crystal	space group	theory	a [Å]	unit cell dimension b [Å]	c lattice constant [Å]	conventional unit-cell parameter β [°]
Ho2Mn4Tl5	P21/m	DFT (PBE)	10.54	4.574	10.56	103.8